Computed values

| Formula | Symmetry | Case | Method | Result |
|---|---|---|---|---|
| HfZrCS | P-6m2 | P substituting for S (next to 6 Hf), 1 in 8 | MS0 | density of states N(E) averaged over approximately E_F ± 0.4 eV 0.193 states/eV per atom |
| tetragonal BaCaZn | P4/nmm, tetragonal | - | DFT (PBEsol) | density of states N(E) averaged over approximately E_F ± 0.4 eV 0.926 states/eV per atom |
| trigonal TaPt3Se8 | P-3m1, trigonal | P_Se (site 2 of 4), site fraction 1/24 | optB88-vdW | density of states N(E) averaged over approximately E_F ± 0.4 eV 0.307 states/eV per atom |
| orthorhombic Y4BS3 | Cmmm, orthorhombic | - | HSEsol | density of states N(E) averaged over approximately E_F ± 0.4 eV 0.215 states/eV per atom; Hill shear modulus 68.43 GPa; E_VRH 165.9 GPa; highest Γ-point phonon frequency of the simulation cell 467.7 cm⁻¹; ν_VRH 0.212; speed of sound (longitudinal, polycrystalline) 6.288 km s⁻¹ |
| orthorhombic Co2Si | - | Mn_Co (site 1 of 2), site fraction 1/16 | r2SCAN meta-GGA | density of states N(E) averaged over approximately E_F ± 0.4 eV 0.532 states/eV per atom; DOS spin polarization near E_F -22.48 %; total spin magnetic moment of the cell 15.12 μB; largest on-site spin moment 3.194 μB |
| trigonal InAl5N3P3 | P3m1, trigonal | C_N (site 1 of 3), site fraction 1/12 | HSE06 hybrid DFT | density of states N(E) averaged over approximately E_F ± 0.4 eV 0.036 states/eV per atom |
| Ta3NbW4 | Pmmm | Cr substituting for Nb, 1 in 4 | DFT (PBEsol) | density of states N(E) averaged over approximately E_F ± 0.4 eV 0.684 states/eV per atom |
| CrTiTaC3 | Cm | - | TASK | density of states N(E) averaged over approximately E_F ± 0.4 eV 0.197 states/eV per atom; largest on-site spin moment 2.239 μB |
| cubic Cu7P | Fm-3m, cubic | P_Cu (q = 0) (next to 12 Cu), 32-atom supercell | WC | density of states N(E) averaged over approximately E_F ± 0.4 eV 0.279 states/eV per atom |
| monoclinic PdAl3 | P2_1/m, monoclinic | - | rMS-RPBEl | density of states N(E) averaged over approximately E_F ± 0.4 eV 0.272 states/eV per atom |
| MgTaPd6 | P4/mmm | - | HISS | density of states N(E) averaged over approximately E_F ± 0.4 eV 0.214 states/eV per atom |
| tetragonal Ba2MgAl7 | P-4m2, tetragonal | - | r2SCAN-L | density of states N(E) averaged over approximately E_F ± 0.4 eV 0.289 states/eV per atom |